Calculated properties

added Mn atom in a-Al2O3, charge 0, mean over cells' lowest sites | PBEsol on r²SCAN geometries (remark: not checked against measurements; a learned potential made the glass; an electronic state is unsure) | heat of solution relative to bulk Mn 3.15 eV | solution energy relative to an isolated Mn atom -1.41 eV
gaseous TiCp(OH), name: (cyclopentadienyl)(hydroxo)titanium | G0W0@ωB97X-D3(BJ)//ωB97X-D3(BJ) (remark: not checked against measurements) | ionisation energy of occupied level 7, counted from the highest, degenerate levels grouped 13.7 eV | ionisation energy of occupied level 8, counted from the highest, degenerate levels grouped 15.8 eV | ionisation energy of occupied level 9, counted from the highest, degenerate levels grouped 17.6 eV | ionisation energy of occupied level 10, counted from the highest, degenerate levels grouped 18.1 eV | ionisation energy of occupied level 11, counted from the highest, degenerate levels grouped 22.6 eV | ionisation energy of occupied level 12, counted from the highest, degenerate levels grouped 27.0 eV
(100) surface of β-ZrF4, reaction Zr(CF3COO)* + F* + CF3COOH(g) → Zr(CF3COO)2* + HF(g) at a top Zr atom (originally bonded to 6 F), 1.54 nm² cell | ωB97M-V//r²SCAN+rVV10 (remark: not checked against measurements) | reaction energy of the ligand's uptake -0.06 eV
ordered Mg0.25Zn0.75Se [P-43m, no. 215], sodium atom occupying a zinc lattice site, an ordered alloy | HSE (remark: a lower state may be missing; a charge may not be stable; not checked against measurements) | full width at half maximum of the emission band at room temperature for electron capture at charge 0 0.33 eV
pristine (10-10) face of GaN, ordered monolayer of the carboxylic acid C12H24O3 (R-COOH → RCOO* + H*, R = 11-hydroxyundecyl, H* on a surface anion), 4.06 molecules per nm², 2 per cell | r²SCAN+rVV10 on rev-vdW-DF2 geometries (remark: this kind of calculation missed its lab check; such changes were mostly too negative) | surface-dipole contribution to the work function change on coating (vacuum-level step, no band bending) -0.21 eV
rearranged configuration of F- and NH-bearing amorphous Si3N4, one impact of a neutral 25 eV Ne atom, incident along the normal, aimed at a point 0.1 Å from the highest Si atom, on a line that passes 0.69 Å from F 0.6 Å above the top and 0.10 Å from Si 0.8 Å below the top, slab at 0 K, depths below the host's highest atom, negative above it | r²SCAN molecular dynamics (remark: one trajectory, not a mean; a learned potential made the glass) | change in potential energy ΔU at t = 249.1 fs 11.30 eV
AlN [P63mc, no. 186], cleavage fracture on (11-22) planes, wurtzite structure, a corrugated cut whose sides interlock by 0.31 Å, with Al outermost on one side and N on the other | r²SCAN+rVV10 on r²SCAN geometries (remark: not checked against measurements; may depend on the slab's thickness) | relaxed work of separation W_sep in the 1×1 surface cell (both surfaces combined) 8.02 J/m^2
cubic Dy2O3, gold atom occupying a dysprosium lattice site, on the 24d site with 6 O neighbours at a mean 2.28 Å | DD-RSH-CAM (remark: this charge state isn't settled) | shortest Au–O bond length, q = -2 2.01 Å | magnitude of the Au displacement from its lattice site for defect charge -2 1.14 Å | shortest Au–O bond length, q = -4 2.44 Å | magnitude of the Au displacement from its lattice site for defect charge -4 1.23 Å
gaseous SnCl(NH2), name: amidochlorotin | binary-encounter-Bethe (BEB) theory on G0W0 levels//ωB97X-D3(BJ) (remark: this method missed its lab check) | σ_max (total electron-impact ionization) 10.8 Å²
CoSi2(111)/wurtzite AlN(000-1) coincidence interface with Si and N terminations respectively, B on a Si site, one solute atom per 1.10 nm², matched at 9:13 surface cells, rotated by 13.9°, AlN strained by 0.7% and 0.7% | GGA-PBEsol (remark: not checked against measurements; an idealized interface, with no sites tried inside the AlN; the solute relaxes over 1 Å off that site) | min E_seg vs. substitutional solute in bulk CoSi2 (E_seg < 0: segregation favored) -1.40 eV
V_O plus 2 N replacing 2 neighboring O, near the a-La2O3/a-SiO2 heterointerface, 1.8 Å into the amorphous La2O3 from interface 1 | TASK (remark: one site in one model; shallow levels aren't counted; involves a charge at which two N have bonded as N2 or its anion; the defect moves or rebonds away from this site; includes a wider rearrangement of the stack) | lowest-formation-energy charge state with the Fermi level at the valence band edge of amorphous La2O3 6 e | q at EF = E_CBM of amorphous La2O3 -2 e
breaking in water of the silicon–oxygen bond of Si(OSiH3)F2-OSiH3, a cluster mimicking SiO2, by NH2OH binding through its own oxygen, 3 further explicit waters, etchant at 1 mol/L, associative path | ωB97M-V/C-PCM//B3LYP-D4 (remark: this method missed its lab check) | largest free energy barrier at 25 °C measured from the reactants or any preceding minimum 63.0 kJ mol⁻¹
interstitial Y in OH-containing a-SiO2 at one OH group per six Si, charge +1, Fermi level at mid-gap, mean over cells' lowest sites | HSE06 on r²SCAN geometries (remark: not checked against measurements; the glass is a bond-switching model) | solution energy relative to an isolated Y atom -7.60 eV
TaN [P-6m2], La on Ta's site | r²SCAN (remark: not checked against measurements; a structure wasn't relaxed in its final electronic state; may not be converged with the cell's size) | dissolution energy of La with elemental bulk La and Ta as reference states 4.92 eV
corundum (Al2O3), iridium interstitial, charge +1, atom: O with 4 Al at 1.85 to 2.40 Å and 1 Ir at 2.01 Å, 2.0 Å from the defect | HSE06 ΔSCF on r²SCAN geometries (remark: such values missed their lab check) | ΔBE(O 1s) vs. defect-free bulk 0.66 eV
gaseous W(CO)5(CNMe), name: pentacarbonyl(methyl isocyanide)tungsten | ωB97M-V//ωB97X-D3(BJ) (remark: not checked against measurements) | adiabatic electron affinity (AEA) with the anion as a loose complex of fragments 0.30 eV | anion VDE (anion is a weakly bound complex of fragments) 2.67 eV
gas-phase ion-pair formation e⁻ + SbCl2(OtBu) → SbCl(OtBu)⁺ + Cl⁻ + e⁻ | PBE0-D3(BJ)//ωB97X-D3(BJ) (remark: not checked against measurements) | 0 K thermochemical threshold energy 7.34 eV
Hf [P63/mmc, no. 194], substitutional germanium | RPBE on r²SCAN geometries (remark: not checked against measurements) | heat of solution of Ge from bulk germanium -0.54 eV
surface reaction Si2Cl6(ad) → SiCl2SiCl3(ad) + Cl(ad) on the Si termination of tetragonal MoSi2(112) in the presence of preadsorbed Si (16.9 atoms per nm²), 1.24 nm² cell | r²SCAN+rVV10//rev-vdW-DF2 (remark: the same calculation in rev-vdW-DF2 missed its lab check on clean surfaces' barriers; the layer has a lower arrangement that the search missed; the surface itself rearranges; counts from the reactant's rearranged layer; DFT didn't follow the whole path; the clean surface's value is doubtful) | difference in gas-referenced transition-state energy between the covered and clean surfaces (covered − clean) -0.29 eV
amorphous InGaZnO4 (a-InGaZnO4), Ga atom (bonded to 4 O; 2.49 Å from the defect) at an O vacancy (charge +2; the missing O was bonded to 1 In, 1 Ga and 2 Zn; nearest metals Zn at 2.2 Å, Zn at 2.4 Å, Ga at 2.5 Å, In at 2.6 Å and Ga at 3.5 Å) | LAK on r²SCAN geometries (remark: such values missed their lab check; a learned potential made the glass; the sign means little, as η is near 1) | ⁷¹Ga quadrupole coupling C_Q (eQV_zz/h) -16.9 MHz
α-SnO, hydrogen–fluorine complex (H_{i}–F_{O}), charge +2, C1 symmetry, local vibrational mode: the highest of 3, mainly a stretch of O-H | PBEsol at r²SCAN's lattice | harmonic mode frequency ω (72-site supercell, Brillouin zone sampled at one point) 3163 cm⁻¹
interstitial H near the interface of Si3N4 on the polar faces of GaN, 2.5 Å into the GaN from interface 2, the N face, (000-1), of GaN against Si3N4, bonded to 1 N at charge +1, bonded to 2 Ga at charge -1, Fermi level at the VBM of GaN, against H2 molecules | HSE (remark: one site in one model; the H stays a proton, with its electrons on the stack's own atoms; not checked against measurements) | formation energy of the defect with charge q = 0 1.67 eV
NH2-terminated α-cristobalite SiO2(101) at 4.9 NH2 nm⁻², etch step (*O)3SiF + HCl(g) → (*O)2SiClF + *OH (HCl breaking the Si-O back bond), 1.63 nm² cell | transition-state theory on r²SCAN+rVV10 (remark: this method missed its lab check on barriers; a proton is already shared or passed in the adsorbed state; the surface is metastable, as it has a lower form) | log₁₀[k(25 °C)/s⁻¹] for reaction from the adsorbed complex -17.4 | log₁₀[k(250 °C)/s⁻¹] for reaction from the adsorbed complex -4.4 | log₁₀[k(600 °C)/s⁻¹] for reaction from the adsorbed complex 2.5
an O vacancy near the interface of amorphous Al2O3 on monolayer MoS2, 2.1 Å into the amorphous Al2O3 from interface 1, at a site bonded to 3 Al | r²SCAN+rVV10 (remark: one site in one model; a nearby site is lower; a lower state of another sort isn't counted; includes a wider rearrangement of the stack; not converged with the cell's size; an unsure charge correction; a lower structure may be missing; the same calculation in HSE06 missed its lab check) | CTL (+2/0) referenced to the VBM of single-layer MoS2 1.58 eV